Ni-Ag-Cu compound NiAg2Cu3 in C2/m, monoclinic by GGA-PBEsol -> DOS near EF (about ±0.2 eV) 0.449 states/eV per atom
LaPd2Ge2 in I4/mmm, (100) surface, 4.3 Å film by GGA-PBEsol -> DOS near EF (about ±0.2 eV) 0.838 states/eV per atom